First-principles data

formula  space group  method  permittivity at 633 nm (ε1)  permittivity at 633 nm (ε2)
AuGe2SiP4  Fmm2  r²SCAN  14  9.5
Mg2Rh2Ge3  C2/m, No. 12  r²SCAN  2.6  16
Hf2NbCo2  Immm, No. 71  r²SCAN  -3.4  29
Ba2ScPt7As3  I-4m2  r²SCAN  -0.35  16
La2NiRhGe4  Amm2  r²SCAN  0.74  15
Ba2AuZn3Al4  P-4m2  r²SCAN  -3.6  21
Sc2Ir3Ge  R-3m, No. 166  r²SCAN  -2.4  21
ScHf2Zn6  P6/mmm, No. 191  r²SCAN  -3.1  14